{"compound": "thermal Ru ALD (Ru(acac)2(CO)2 + Al(CH3)3) on Ru(10-11)", "system": "doses: 10 Pa for 2 s then 100 Pa for 10 s, with 5 s purges, acac: acetylacetonate", "method": "a mean-field microkinetic model on RPBE//rev-vdW-DF2 (worse than guessing on published processes)", "remark": "this model missed its lab check; the precursor already loosens a ligand as it lands; the model has no sink for the precursor's carbon, so any that stays limits growth; no growth of Ru, with solid C favoured; that may be false, as this functional puts deposition too far uphill", "net Ru growth per cycle (100 °C) [atoms/nm²]": 0.00, "net Ru growth per cycle (200 °C) [atoms/nm²]": 0.00, "net Ru growth per cycle (300 °C) [atoms/nm²]": 0.00, "net Ru growth per cycle (400 °C) [atoms/nm²]": 0.00}
{"compound": "Ca-substituted perovskite SrTiO3 (7 Ca on Sr sites per 8 formula units)", "system": "single quasirandom supercell, fully relaxed at zero pressure, Pm phase, pseudocubic lattice parameters a ≤ b ≤ c", "method": "r²SCAN+rVV10", "remark": "not checked against measurements; the perovskite cell's tilts and polarity may come from its cation order", "largest deviation of a cell angle from 90° [degrees]": 0.7}
{"compound": "diamond cubic Si", "space_group": "Fd-3m", "system": "interstitial Ti, charge 0, spin 1, about C3v symmetry, nucleus: Si with 4 Si at 2.33 to 2.41 Å and 1 Ti at 2.47 Å, 2.47 Å from the atom with the most spin, mean of 3 alike", "method": "PBEsol on HSE06 geometries", "remark": "the ground state is unsure; rough, as it's sensitive to the k-mesh; the isotropic part lacks core polarization", "isotropic ²⁹Si hyperfine coupling a [MHz]": -6.99, "axial ²⁹Si hyperfine coupling b (A∥ = a + 2b) [MHz]": -0.56}
{"compound": "uncovered (111) face of iridium", "system": "N atom (in C8H24N4Ta; bonded to 2 C and Ta; one of 2 alike) of the adsorbed product of the step Ta(NMe2)5 → Ta(NMe2)4* + NMe2*, adsorption density 0.98 nm⁻²", "method": "r²SCAN on r²SCAN+rVV10 geometries", "remark": "the product may have lower forms", "Bader charge of N (ground state) [e]": -1.25, "range of the initial-state N 1s shifts over the like atoms (highest less lowest) [eV]": 0.15}